orthorhombic Ge₂O₅Sr (Cmce, orthorhombic) (at 600 K) was studied in r2SCAN, where its v_median of heat carriers along the axis of smallest κ equals 2.1 km/s and its median heat-carrier lifetime in the least thermally conductive direction equals 2.4 ps.